Calculated properties

Rb2SiH6 in Fm-3m, lattice parameters set to Cs2SiH6 values | HSE06 | computed E_gap 2.88 eV
FeCoSi4 in I422 | WC | computed E_gap 0.00 eV
Ga3N2P in P31m | vdW-DF-cx (remark: doubtful: the gap is so narrow that the bands may be crossed or inverted) | computed E_gap 0.13 eV
TlZrS2Cl in P2_1/m | HSE06 | computed E_gap 1.97 eV
In2GaAsSb2 in P-4m2, under an applied pressure of 2 GPa | HSE06 | computed E_gap 0.41 eV
ordered Si1.5Ge1.5N4 in R-3m | HSE06 | computed E_gap 4.03 eV
Sr2CuO2I in R-3m | DD-PBE0 | computed E_gap 4.77 eV
dicobalt nitride in Pnnm, (001)-plane biaxial strain: +2.4% | PBEsol+DMFT | computed E_gap 0.00 eV